DFT results

formula & symmetry & functional & absorptive part of the interband relative permittivity at 3 eV & absorptive part of the interband relative permittivity at 5 eV \\
\hline
Ca-Ru-Zn compound Ca$_2$RuZn$_6$ & P$\bar{3}$m1, No. 164 & r2SCAN & 12 & 3.7 \\